Simulation summary

| Crystal | Symmetry | Functional | Remark | Result |
|---|---|---|---|---|
| Rb3U3TiS8 | R-3m, #166 | r²SCAN+rVV10 | - | ρλ along the worst axis 860 ×10⁻¹⁶ Ω m²; transport spin polarisation 100 % |
| NaI·H2O | Pmma, #51 | r²SCAN+rVV10 | - | calculated band gap 4.23 eV |
| Sc2Co3Ga4 | Fmmm | DFT-r2SCAN | - | largest on-site spin moment (sphere-integrated) 1.68 μ_B |
| TaSb3O8 | P1 | DFT-r2SCAN | - | minimum Ta–O interatomic distance 1.88 Å; minimum Sb–O interatomic distance 1.94 Å |
| WNi12Ge3 | P4/mmm | DFT-r2SCAN | - | formation energy -0.17 eV atom⁻¹ |
| LaY4Se5 | C2/m | DFT-r2SCAN | metallic, and in good metals electrons carry most of the heat | B/G 2.29; longitudinal wave speed cL 4.63 km s⁻¹; transverse acoustic velocity 2.43 km s⁻¹; vm 2.72 km s⁻¹; θD 278 K; lower limit of lattice thermal conductivity 0.62 W/(m K) |
| Gd3Si2O6Cl5 | C2/m, #12 | DFT-r2SCAN | - | logarithmic derivative of the magnetic moment with respect to volume 0.01; bulk modulus of elasticity 52.6 GPa |
| Sr2Pd3AgGe4 | P-4m2, #115 | DFT-r2SCAN | - | atomic volume 20.2 Å³/atom |
| Sc3Co2Ru | P4/mmm | DFT-r2SCAN | - | optical absorption per unit volume of a small spherical particle in water between 400 and 700 nm 13 μm²/μm³; optical absorption per unit volume of a small spherical particle in water between 700 and 1350 nm 6.1 μm²/μm³ |
| Ca5TaN4F2 | Amm2 | DFT-r2SCAN | - | mean Bader charge on calcium atoms 1.45 e; mean Bader charge on tantalum atoms 2.36 e; mean Bader charge on nitrogen atoms -1.86 e |
| BiCO3 | R-3m | r²SCAN+rVV10 | - | B/G 2.38; longitudinal wave speed cL 3.77 km s⁻¹; transverse acoustic velocity 1.96 km s⁻¹; vm 2.19 km s⁻¹; θD 276 K; lower limit of lattice thermal conductivity 0.76 W/(m K) |
| ordered ScGa0.2Al0.8 | P4/mmm, #123 | DFT-r2SCAN | - | compression modulus 82 GPa |